Calculated properties

Ta5B6 (space group Cmmm) by DFT-r2SCAN => elastic constant C11 594 GPa, elastic constant C12 145 GPa, elastic constant C13 193 GPa, elastic constant C22 611 GPa, elastic constant C23 174 GPa, elastic constant C33 528 GPa
YCuW2O8 (space group P-1) by DFT-r2SCAN => elastic constant C45 -14.3 GPa, elastic constant C46 -0.4 GPa, elastic constant C56 8.3 GPa
LaAu6Al3 (space group P1) by DFT-r2SCAN => elastic constant C45 -3.9 GPa, elastic constant C46 -4.1 GPa, elastic constant C56 9.7 GPa
CuAl (space group P-6m2) by DFT-r2SCAN => elastic constant C11 194 GPa, elastic constant C12 88.4 GPa, elastic constant C13 76.5 GPa, elastic constant C33 273 GPa, elastic constant C44 59.9 GPa
Sc3IrCu2 (space group P-3m1) by DFT-r2SCAN => elastic constant C11 189 GPa, elastic constant C12 88.6 GPa, elastic constant C13 81.0 GPa, elastic constant C33 195 GPa, elastic constant C44 43.3 GPa, elastic constant C14 -9.2 GPa
Ba6Rh2As (space group C2/m) by r2SCAN+rVV10 => elastic constant C46 -7.6 GPa
C10H5F3N4S (space group P-1) by r2SCAN+rVV10 => elastic constant C44 3.9 GPa, elastic constant C55 13.2 GPa, elastic constant C66 8.9 GPa, elastic constant C14 -0.6 GPa, elastic constant C15 1.7 GPa, elastic constant C16 -7.3 GPa
Au7P10I (space group P-31m) by DFT-r2SCAN => elastic constant C11 151 GPa, elastic constant C12 48.8 GPa, elastic constant C13 47.6 GPa, elastic constant C33 268 GPa, elastic constant C44 21.7 GPa, elastic constant C15 4.6 GPa
ordered W0.75Mo0.25 (space group R-3m) by DFT-r2SCAN => elastic constant C11 507 GPa, elastic constant C12 203 GPa, elastic constant C13 216 GPa, elastic constant C33 497 GPa, elastic constant C44 162 GPa, elastic constant C14 16.4 GPa
2H beta-gallium(II) selenide by r2SCAN+rVV10 => elastic constant C11 104 GPa, elastic constant C12 27.3 GPa, elastic constant C13 9.4 GPa, elastic constant C33 34.5 GPa, elastic constant C44 9.0 GPa
C14H12Cl6Si2 (space group P-1) by r2SCAN+rVV10 => elastic constant C44 4.5 GPa, elastic constant C55 6.6 GPa, elastic constant C66 5.3 GPa, elastic constant C14 -1.3 GPa, elastic constant C15 1.7 GPa, elastic constant C16 -2.3 GPa
C8H16Ba2O14 (space group P-1) by r2SCAN+rVV10 => elastic constant C24 -7.9 GPa, elastic constant C25 1.1 GPa, elastic constant C26 -2.2 GPa, elastic constant C34 5.7 GPa, elastic constant C35 -1.2 GPa, elastic constant C36 0.8 GPa